1. reconstructed, initially unterminated m-HfO2(001) with S substituting for O (8.5 per nm²), recoil ejection of HfS from the surface, one trajectory at a recoil energy of 15.58 eV, collective outward-normal kick to HfS including bridging ligands, 2 Hf-O, 3 Hf-S and 1 S-Hf surface bonds, Hf 1.38 Å below the highest atom, 1.06 nm² cell, 0 K, departing species defined as the kicked atoms and any ligands hanging on them, excluding any that split off: r2SCAN molecular dynamics Δz_frag at t = 127.84 fs 3.53 Å, Δz_frag at t = 154.84 fs 4.01 Å, Δz_frag at t = 196.84 fs 4.53 Å, Δz_frag at t = 238.84 fs 5.03 Å, Δz_frag at t = 289.84 fs 5.53 Å